Computed values

With r²SCAN, we obtain for hexagonal B4ScU in P6/mmm a largest local moment of 1.04 Bohr magnetons, a saturation magnetisation μ_0M_s of 0.23 T, an absolute spin polarisation at the Fermi level of 32 % and an energy advantage of parallel spin alignment over the best alternative arrangement of 4 meV per magnetic atom.

Calculations on hexagonal barium titanate in P63/mmc with r²SCAN yield a formation energy per atom of -3.38 eV/atom. In the lab, BaTiO3 (P4mm) shows a formation enthalpy of -1659.8 kJ/mol (298 K).

With r²SCAN, we obtain for cubic Ca3O12Sc2Zr3 in Ia-3d a formation energy per atom of -3.53 eV/atom.

With r²SCAN, we obtain for orthorhombic BeLa2O4 in Pnma an average volume per atom of 15.3 Å³/atom.

With DFT-LDA, we obtain for rhombohedral PdTe4Y5 in R-3m (compare: mixture) a V_LDA of 26.63 Å³/atom and a LDA-calculated formation enthalpy ΔHf at 0 K of -1.292 eV/atom.

Calculations on orthorhombic AsCuK2 in Cmcm with r2SCAN+rVV10 with independent particles and HSE06's gap, where absorption reaches 1 per μm (remark: by direct transitions alone, 0.40 eV above the indirect gap) yield an E(α = 1 μm⁻¹) of 2.28 eV.

With r²SCAN, we obtain for trigonal AcO6SiTa in P312 an average volume per atom of 13.2 Å³/atom.

Calculations on Sn in Fm-3m (no spin) with r²SCAN yield a formation energy per atom of 0.25 eV/atom. When Sn (grey tin, Fd-3m) is measured, the formation enthalpy is -2.09 kJ/mol (298 K, relative to white tin).

With r²SCAN, we obtain for monoclinic CsF5Sn in C2/m an average volume per atom of 18.2 Å³/atom.

Calculations on orthorhombic CaHgMg in Pnma with r2SCAN, for the best-conducting or the mean polarisation yield a first plasmon energy Ep (best-conducting or mean polarisation) of 7.74 eV.

Calculations on triclinic CuIIn2Se3 in P1 with r2SCAN+rVV10, averaged at 300 K yield an avg. mh* of 0.79 m_0.

With r2SCAN+rVV10, for the best-conducting or the mean polarisation, we obtain for NaCu2S2 in P-3m1 a first plasmon energy Ep (best-conducting or mean polarisation) of 1.65 eV.

With vdW-DF3-opt2, we obtain for 2H-PbI2 in P-3m1 a formation energy per atom of -0.62 eV/atom. When it is measured, the formation enthalpy is -41.85 kcal/mol (CdI2 type, 298 K).

With r²SCAN, we obtain for monoclinic AlO8ScTa2 in Cm a formation energy per atom of -3.29 eV/atom.

Calculations on trigonal lead bromide in P-3m1 with rev-vdW-DF2 yield a mass per unit volume of 5.74 g/cc. Measurements on PbBr2 (Pnma) find a density of 6.67 g/cm³ (given as specific gravity).

Calculations on monoclinic ordered CuGaTe1.5S0.5 in Pc with the Wannier-Mott model (on r2SCAN's masses and permittivity) yield an exciton Bohr radius (Wannier-Mott model) of 61.1 Å and a Wannier-Mott exciton binding energy of 0.012 eV.

Calculations on Re8RuAl2Si3 in P4/mmm with DFT-LDA yield a TD-DFT reflectivity R at λ = 58.4 nm of 39.2 %, a TD-DFT reflectivity R at λ = 30.4 nm of 0.22 %, an inverse absorption coefficient α⁻¹ at 58.4 nm from time-dependent density functional theory of 5.9 nm and an inverse absorption coefficient α⁻¹ at 30.4 nm from time-dependent density functional theory of 51.1 nm.

Calculations on cubic H6KRhSr in F-43m with r2SCAN+rVV10 yield a formation energy per atom of -0.58 eV/atom.

Calculations on orthorhombic PtSSn in Pca21 (temperature: 300) with Boltzmann equation in PET-OMAD (on a structure that the potential relaxed and DFT didn't) yield a phonon mean free path at which the normalized cumulative κL reaches 0.5 (BTE with an MLFF, T = 300 K) of 102.2 nm.

With r²SCAN, we obtain for monoclinic dicalcium hexaborate in P21/c (remark: without LO-TO splitting) a top zone-centre optical mode of 1455 1/cm.

Calculations on Cs2SiSb2 in Ibam with HSE yield a calculated Eg (direct) of 1.60 eV.

Calculations on orthorhombic Ag2BaPb in Pmmn with r²SCAN yield a mass per unit volume of 8.04 g/cc, an atomisation energy per atom of 2.99 eV/atom and a D(EF) of 0.212 per eV per atom.

With GGA-PBEsol, we obtain for tetragonal Ba2O8Si2Ti in P4bm a net spin moment of 0.00 μ_B/atom.

Calculations on Hg3Tl in Pm-3m with anisotropic Eliashberg theory in PBEsol yield a superconducting critical temperature Tc (anisotropic Migdal–Eliashberg) of 2.5 K.

Calculations on orthorhombic BaCuScTe3 in Cmcm with r²SCAN yield a net spin moment of 0.00 μ_B/atom.

Calculations on cubic gold(I) nitride in Pm-3m with r²SCAN yield a net spin moment of 0.00 μ_B/atom.

With r²SCAN, we obtain for hexagonal BCaNaO3 in P63/m a mass per unit volume of 2.67 g/cc, an energy above the convex hull of competing phases of 40 meV/atom and an atomisation energy per atom of 5.71 eV/atom.

With r²SCAN, we obtain for tetragonal CuMgSn in P42/mmc a net spin moment of 0.00 μ_B/atom.

With r2SCAN+rVV10, we obtain for HfGeSe in P4/nmm a solar absorptivity of a planar surface of 53 %, a plasmonic FOM (−Re ε/Im ε) at 633 nm of 0.00, an optical reflectivity at a wavelength of 633 nm of 40 %, a daylight transmittance at a film thickness of 200 nm of 0.0 % and a variation of reflectance R with polarisation at 633 nm of 4 points.

With r²SCAN, we obtain for brannerite-type CdV2O6 in C2/m a formation energy per atom of -2.30 eV/atom.

Calculations on NbTc in Fd-3m with r²SCAN yield a formation energy per atom of -0.16 eV/atom.

Calculations on monoclinic AgHgPS4 in Pc with r²SCAN yield a m*_DOS,e of 0.32 m_0, an effective electron mass mn* in the direction of lowest mass of 0.29 m_0, a heaviest principal electron mass of 0.41 m_0, an interband spacing to the next-higher band at the electron band edge of 0.39 eV, a density of states effective mass of holes mdh of 1.02 m_0 and a mh* along the lightest direction of 0.72 m_0.